DFT results

At the DFT-HSE06 level, a near-interface O vacancy with Cl incorporated in an amorphous Al2O3/bixbyite In2O3(001) stack (at a depth of 5.2 Å in amorphous Al2O3 from interface 1) (remark: one site in one model; the defect moves or rebonds away from this site; not checked against measurements) shows a chlorine binding energy (positive when bound, relative to the free atom) for a charge-conserving reaction at q = +1 of 3.22 eV and a chlorine binding energy referenced to the isolated atom in the n-type limit (Fermi energy at the CBM of bixbyite In2O3, positive if favorable) of 3.22 eV.

According to r2SCAN+rVV10, the reaction [C6H6N]* + Mo(C6H6)2 → [C6H6N]Mo(C6H6)* + C6H6 at a full inhibitor layer of aniline (bound by aniline + OH* → C6H6N* + H2O; 4.5 per nm²) on amorphous Al2O3 surface with an OH density of 7.2 nm⁻² (A = 1.11 nm² per cell) (remark: not checked against measurements; a structure isn't fully relaxed; one patch of a glass that a learned potential made; the slab has a lower form) has an energy of the adsorbed products relative to the separated reactants of 1.96 eV and an energy of the separated products relative to the separated reactants of 2.20 eV.

According to harmonic transition-state theory on rev-vdW-DF2, the elementary step SiI3CH3* + * → SiI2CH3* + I* on C54-TiSi2(111) with Si termination (remark: this method missed its lab check on barriers) has a log10 of the forward rate constant in s⁻¹ at 200 °C of 9.8, a log10 of the forward rate constant in s⁻¹ at 300 °C of 10.3, a log10 of the forward rate constant in s⁻¹ at 400 °C of 10.7, a 300 °C reverse rate constant per site at unit coverages, log10(k/s⁻¹) of 0.9 and a log10 of the reaction probability per incident gas molecule at 300 °C of -1.5.

According to PBEsol + Boltzmann transport, orthorhombic ScGe [Cmcm] (remark: the same calculation in r2SCAN missed its lab check) has an a-axis phonon-limited resistivity at 373 K of 71.9 uOhm cm, a b-axis phonon-limited resistivity at 373 K of 38.5 uOhm cm, a phonon-limited electrical resistivity along c at 373 K of 12.9 uOhm cm and a direction-averaged phonon-limited resistivity at 373 K of 25.6 uOhm cm.

According to r2SCAN+rVV10, antipolar orthorhombic (Pbca) ZrO2 with Ca on 3.12% of the cation sites and compensating vacancies on 1.56% of the O sites (clamped to the polar phase's (111) plane at +3% biaxial strain, in its own lowest orientation, one quasi-random Zr31CaO63 cell) (remark: not checked against measurements) has an energy relative to the polar orthorhombic Pca2_1 film of 8.1 meV per formula unit.

According to DFT-r2SCAN, hydrogen interstitial (H_i) in a-In-Ga-Zn-O with In:Ga:Zn = 2:3:1 (sample average) (remark: a learned potential made the glass; the activation energy is too high, to judge by measurements) has a long-range migration barrier from the lowest-energy site, charge state +1 of 1.40 eV.

At the rev-vdW-DF2 level, GaMe2Cl adsorbed on bare Cu(111) (coverage 1.14 per nm², reacted: split into GaC2H6 (on Cu) and Cl (on Cu), 1 Ga-Cl bond opened) (remark: the same calculation in r2SCAN+rVV10 missed its lab check; counts from the monomer, though the vapour can be largely dimers) shows a reactive adsorption energy from the gas (negative if exothermic) of -1.18 eV.

At the r2SCAN+rVV10 level, Hf0.5Zr0.5O2 (polar orthorhombic Pca2₁) doped with Ca on 9.38% of the cation sublattice and charge-balanced by vacancies on 4.69% of O sites (cell and ions relaxed to zero stress, single Zr15Hf14Ca3O61 SQS cell, single-domain state, 1 along the long axis, 3 along P measured from the fluorite phase) (remark: a more distorted form of the stress-free polar phase is lower) shows a clamped-ion piezoelectric constant e33 of 0.46 C/m2, an internal-strain contribution to the piezoelectric constant e33 of -1.10 C/m2 and a clamped-ion elastic stiffness constant c33 of 422 GPa.

According to RPBE on rescaled rev-vdW-DF2 geometries, Cl in place of one Ni atom 4.4 Å below the Ni-terminated δ-Ni2Si(100) surface (axes b < a < c) (remark: the same calculation in rev-vdW-DF2 missed its lab check on pure metals; the clean slab may be magnetic; metastable, as a structure with a displaced host atom lies lower) has a substitution energy with Cl referenced to HCl(g) − ½ H2(g) and Ni to ferromagnetic bulk Ni of 5.42 eV.

At the optB88-vdW//rev-vdW-DF2 level, the surface reaction CH2NH2_ads → CH2NH_ads + H_ads on single-crystal Ir(111) (remark: not checked against measurements) shows an energy of reaction with all species adsorbed separately of 0.19 eV.

According to r2SCAN+rVV10, wz-AlN:Mg,W with 6.25% Mg and 2.08% W as percentages of all cation sites (fully relaxed, single Al44Mg3WN48 SQS) (remark: this method missed its lab check) has an εxx^∞ (x ⊥ c) of 4.35 and an εzz^∞ (z ∥ c) of 4.62.

At the r2SCAN+rVV10 level, the reaction WF5* → WF4* + F* (further dissociation; following WF6 → WF5* + F*; the grafted W is bonded to four Mo of the surface) on clean (110) surface of Mo (A = 1.12 nm² per surface cell) (remark: not checked against measurements) shows an activation energy barrier (Ea) of 0.15 eV and a barrier for the reverse reaction of 0.78 eV.

At the ωB97X-D3(BJ) level, the gas-phase reaction Al(CH3)3 + cyclo[OSiH2OSiH2OSiH2] → Al(OSiH2OSiH2OSiH2CH3)(CH3)2 (second reactant: a molecular model of a siloxane ring of three Si; surface modeled: silica) shows an internuclear separation of the reacting Al–C bond in the first reactant of 1.96 Å, a Mayer bond order in reactant 1 of the Al–C bond involved in the reaction of 1.05, a q(Al) (Hirshfeld, reactant 1) of 0.59 e, a Si–O bond length (reacting bond, second reactant) of 1.64 Å, a Mayer bond order of the reacting Si-O bond in the second reactant of 1.11 and a second reactant's Hirshfeld charge on the reaction-site silicon atom of 0.51 e.

At the PBE0-D3(BJ)//ωB97X-D3(BJ) level, the Cl-loss channel forming BHCl⁻ in DEA to gaseous BHCl2 (remark: not checked against measurements) shows a thermodynamic threshold (T = 0 K) of 4.65 eV.

At the r2SCAN with HSE06 band edges level, the Ti_Si defect in beta-Si3N4 (under the most favourable growth conditions for the dopant, Δμ_Ti = -2.87 eV and Δμ_Si = -1.6 eV relative to the elemental phases) (remark: not checked against measurements) shows a formation energy E_f of the defect with charge 0 for a Fermi level at the top of the valence band of 1.38 eV, a formation energy E_f of the defect with charge -1 for a Fermi level at the top of the valence band of 5.28 eV, a formation energy E_f of the defect with charge -2 for a Fermi level at the top of the valence band of 10.72 eV and a defect formation energy E^f for a mid-gap Fermi level of 1.38 eV.

At the PBE0-D3(BJ)//ωB97X-D3(BJ) level, gaseous Bi(OH)2 (name: dihydroxobismuth) (remark: not checked against measurements) shows a vertical IE of 7.90 eV, an adiabatic ionization potential of 7.52 eV, a vertical first electron affinity of 1.01 eV, an EA (adiabatic) of 1.29 eV and a vertical detachment energy of the anion of 1.44 eV.